First-principles data

Within RPBE on rescaled r2SCAN geometries, a free-standing 0.5 nm thick (111) film of TiSi2 (Fddd) (with a the shortest axis and c the longest, 8 atomic layers, both faces Si-terminated and cut 0.28 Å above the next Si layer, 300 K, current along [1-10]) (remark: not checked against measurements; partly reconstructed from the ideal cut) is found to have a G_ball/W (ΔE_F = -0.2 eV) of 2.16 G₀/nm, a G_ball/W (ΔE_F = -0.1 eV) of 2.37 G₀/nm, a G_ball/W (ΔE_F = +0.1 eV) of 1.76 G₀/nm and a G_ball/W (ΔE_F = +0.2 eV) of 1.58 G₀/nm.